## Be$_2$SSe in I$\bar{4}$2d
DFT-r2SCAN results
remark: without LO-TO splitting
highest optical phonon frequency at Γ: 635 cm^-1

## HfO2 in Pca21
DFT-PBEsol results
remark: without LO-TO splitting
highest optical phonon frequency at Γ: 736 cm^-1
experiment: HfO2 (monoclinic, P21/c): highest zone-centre phonon = 774 cm⁻¹ (highest Raman-active mode, Raman spectroscopy)